{"formula": "CuZn3InS5", "sg": "P1", "xc": "r2SCAN+SOC", "VB spin splitting [meV]": 0.00, "spin-orbit-induced spin splitting in the conduction band [meV]": 0.00}
{"formula": "K3Ag2MnCl8", "sg": "P-3m1", "xc": "r2SCAN+U+rVV10", "magnetic moment [μB/atom]": 0.29}